[r²SCAN] stibiocolumbite (NbSbO4): highest infrared-active longitudinal optical mode frequency = 908 cm⁻¹
[r2SCAN+U+rVV10 and HSE06] CoAuF6 (space group P-1): highest infrared-active longitudinal optical mode frequency = 749 cm⁻¹